DFT results

## Sc-Rh-Ni compound Sc3RhNi2 (P4/mmm), (110) facet, thickness t = 8.9 Å
DFT (r2SCAN) results
WF: 3.76 eV

## BaNi2SnSb (barium nickel tin antimonide) (P4/nmm)
optB88-vdW results
D(E) averaged from about 0.4 eV below to about 0.4 eV above E_F: 0.697 states/eV per atom

## Sc3NiGa3Ge2 (P-62m), (10-10) surface, 17.2 Å film
DFT (r2SCAN) results
D(E) averaged from about 0.2 eV below to about 0.2 eV above E_F: 0.411 states/eV per atom

## BeCd3Se4 (beryllium cadmium selenide) (P-43m), thallium-on-cadmium substitution, 1 of 12 replaced
PBEsol+D3(BJ) results
remark: doubtful: it includes the strain energy of another functional's geometry
ΔE_sub: 1.37 eV

## Nb-Ru compound Nb3Ru (Fm-3m), molybdenum-on-niobium substitution (next to 8 Nb), 1 of 24 replaced
DFT (r2SCAN) results
lattice constant a: 6.424 Å
average nearest-neighbor distance at the 8-coordinate dopant site: 2.764 Å
ΔV/V (per-atom volumes): -0.314 %

## NbVB (niobium vanadium boride) (I4/mmm), (100) facet, thickness t = 9.9 Å
SCAN+rVV10 results
D(E) averaged from about 0.2 eV below to about 0.2 eV above E_F: 0.639 states/eV per atom

## Sr3AsClBr2 (P4/mmm)
DFT (r2SCAN) results
lattice constant a: 6.167 Å
lattice parameter c: 6.274 Å

## HfTa2C2 (Immm), neutral C interstitial, 35-atom cell
TASK results
D(E) averaged from about 0.4 eV below to about 0.4 eV above E_F: 0.282 states/eV per atom

## MgHfFe4 (F-43m), neutral Hf-on-Mg antisite, 24-atom cell
TM results
D(E) averaged from about 0.4 eV below to about 0.4 eV above E_F: 0.755 states/eV per atom
spin polarisation near the Fermi level: 1.24 %
net spin magnetization integrated over the cell: 23.86 μ_B
largest local magnetic moment (spin contribution): 1.701 μ_B

## Ba2IrZnO6 (Fm-3m), Cl substituting for O, 1 in 18
DFT (r2SCAN) results
remark: not the ground state
lattice constant a: 8.199 Å
average nearest-neighbor distance at the 2-coordinate dopant site: 2.356 Å
ΔV/V (per-atom volumes): 3.864 %

## Rh-Sn compound RhSn4 (I4_1/acd), (110) facet, thickness t = 4.4 Å
DFT (r2SCAN) results
D(E) averaged from about 0.2 eV below to about 0.2 eV above E_F: 0.435 states/eV per atom

## Zn7S5Te2 (Cm), neutral zinc antisite on the tellurium site (site 1 of 2), 28-atom supercell, referenced to the pure elements
PET-OMat-S (machine-learned potential) results
formation energy E_f: 3.06 eV